Calculated properties

r²SCAN+D3(BJ) run on tetragonal vanadium(V) oxide arsenate [P4/nmm] finished: hole effective mass (harmonic mean over directions) = 1.705 m_e, median optical transition energy = 6.178 eV